Simulation summary

| Formula | Case | Theory | Remark | Site-to-site jump distance across the barrier [angstrom] | Largest net atomic displacement in the glass network on barrier crossing [angstrom] | Single-hop migration barrier from the shallower site (coarser settings) [eV] | Migration energy Em for that individual jump from its deeper side, computed with coarser settings [eV] |
|---|---|---|---|---|---|---|---|
| amorphous SiO2 of ordinary density, built by bond switching | one Ne atom, at one cell's bottleneck, in a ring of 7 Si and 7 O atoms, centred 2.41 Å from the nearest atom of the undisturbed glass, closest contact Ne to O 2.49 Å | r2SCAN+rVV10 | the glass is a bond-switching model | 3.9 | 0.0 | 0.21 | 0.22 |